crystal  symmetry  system  method  remark  result
rhombohedral TaMo intermetallic  R-3m  -  GGA-PBE  doubtful: it includes the strain energy of another functional's geometry  E$_{form}$ 0.25 eV atom⁻¹
tetragonal PbSi$_{4}$C$_{5}$  I-4  -  r²SCAN  -  directional harmonic mean hole mass ⟨1/m$_{h}$*⟩⁻¹ 0.479 m_e
monoclinic PbCdSn$_{2}$S$_{4}$ (lead cadmium tin sulfide)  C2/m  -1.5% (100) biaxial strain  GGA-PBEsol  -  longest Cd bond length in the first coordination shell 2.753 Å; strain perpendicular to the (100) plane 1.792 %
trigonal In$_{3}$ScAl$_{2}$N$_{6}$ (indium scandium aluminum nitride)  P31m  uniaxial strain ε = -2.4% along [11-20]  r²SCAN  -  mean atomic volume 13.4 Å³ per atom
cubic In$_{2}$PAs  P2$_{1}$3  -  revPBE+D3(BJ)  doubtful: it includes the strain energy of another functional's geometry  E$_{form}$ -0.05 eV atom⁻¹
arsenic triselenide  -  ultrathin sheet, +1.6% in-plane biaxial strain  GGA-PBEsol  -  electron affinity 3.80 eV
cubic PtTi intermetallic  Pm-3m  at the lattice parameters of NiTi  PET-OMat-S (machine-learned potential)  -  single-crystal elastic constant C11 300.0 GPa; single-crystal elastic constant C12 383.3 GPa; single-crystal elastic constant C44 101.1 GPa
NiCl2  -  sheet, +1.2% biaxial strain in its plane  GGA-PBEsol  -  electron affinity 5.42 eV